{"formula": "cleavage of the Ge–O bond by HCl in water for the GeF3-OSiH3 cluster model of oxidized SiGe", "case": "3 further explicit waters, etchant at 1 mol/L, its parts already together, an alternative to the lowest path found, associative path", "xc": "ωB97M-V/C-PCM//B3LYP-D4", "remark": "this method missed its lab check; rough, as a constrained structure stands in for a saddle", "free energy of activation ΔG_act (25 °C, max. rise from reactants or any prior minimum) [kJ/mol]": 45.6}